Calculated properties

MACE-MPA-0 (machine-learned potential) run on Sn2Co [I4/mcm, #140], under uniaxial strain of -2.25% in the [001] direction finished: energy relative to the unstrained structure = 4.401 meV atom⁻¹, uniaxial stress (tension positive) = -3.414 GPa
EAM (force field) run on sigma-phase AlTa2, (110)-plane biaxial strain: +3.6% finished: energy relative to the unstrained structure = 30.35 meV atom⁻¹, average in-plane stress (tensile positive) = 7.294 GPa